Calculated properties

crystal, space group, case, functional, theoretical bandgap [eV], measured
cubic Fe4 Hf1 Pd1, F4̄3m, -, HSE, 0.00, -
triclinic C₁₂H₈N₂O₄, P1̄, under 4 GPa pressure, HSE06+D3, 3.33, -
L21 NbCo₂Al, -, under 8 GPa pressure, HSE, 0.00, -
Sr3MoO6, C2/m, -2.25% uniaxial strain along [010], rev-vdW-DF2, 2.27, -
Fe6IrSi, R-3m, -, WC, 0.00, -
orthorhombic Mg2 Se2 Sn3 Te3, Immm, -, HSE, 0.64, -
Sm2ZnSi, P4/mmm, -, HSE, 0.00, -
orthorhombic Ge3 Y1, Cmcm, -1% biaxial strain parallel to (100), HSE12s, 0.00, -
cubic Al1 Cu1 Sc1 Zn1, F4̄3m, -, mBEEF, 0.00, -
MgZr2N, C2/m, -, WC, 0.00, -
monoclinic In2 S3, Cc, "ε_[010] = -3%, uniaxial", GGA-PBEsol, 1.58, unstrained In2 S3 (I41/amd): band gap 2.1 eV
tetragonal Bi1 P1 S1 Sr4, I4mm, under 1 GPa pressure, MS0, 1.02, -